Computed values

r2SCAN+rVV10 predicts that rubidium lanthanum tantalate (RbLaTa2O7) (space group P4/mmm) has a volume of 15 Å3/atom.
r2SCAN+U gives Mn2TeO6 (space group P-31m) a largest atomic magnetic moment of 3.50 Bohr magnetons, a saturation magnetization of 0.99 T, a magnitude of the spin polarization at the Fermi level of 100 % and an energy of the lowest non-ferromagnetic order relative to the ferromagnetic state of 12 meV per magnetic atom.
DFT-r2SCAN gives BiTi3N (space group Cmcm) a modulus of elasticity in shear of 55 GPa and a Young modulus of 143 GPa.
DFT-r2SCAN gives Cd4Pd2Tb (space group I4/mmm) (remark: 4f moments left out) a net magnetization of 0.0 μB/atom.
DFT-r2SCAN gives SnPbEu6O2 (space group P4/mmm) a formation energy from the elements of -1.7 eV atom⁻¹.
r2SCAN+rVV10 predicts that CuLi2Sb (space group F-43m) has a net magnetization of 0.0 μB/atom.
DFT-r2SCAN predicts that Hg2Ag2Mn (space group C2/m) has a calculated bandgap of 0.0 eV.
DFT-r2SCAN predicts that TaMo2N2 (space group P63/mmc) has a modulus of elasticity in shear of 149 GPa and a Young modulus of 389 GPa.
DFT-r2SCAN gives Mn2Ni2GeSi (space group Pmc21) a volume of 13 Å3/atom.
PBEsol+DMFT at 600 K gives OsMn (space group Pnma) (double counting: following, kelvin: 600) a share of the density of states projected onto magnetic ions at the poorer gap edge in dynamical mean-field theory (0 if there is no gap or a wide band sets it) of 0.0 %.
PBEsol+DMFT on the frontier bands at 600 K, paramagnetic gives FeLa2O2S2 (space group Pccm) (bands: pbesol, kelvin: 600) a PM-phase bandgap E_g with the frontier bands treated in DMFT of 0.0 eV and a paramagnetic-state persistent on-site moment (one Cartesian component) from dynamical mean-field theory on the frontier bands of 3.9 Bohr magnetons.
DFT-PBE gives Fe3Ge2 (space group R-3m) a density of 7.67 g/cm3, a signed distance to the hull of all other phases (positive above) of -19 meV/atom, an E_coh of 4.57 eV atom⁻¹ and an electronic density of states at the Fermi level N(E_F) of 0.69 per eV per atom.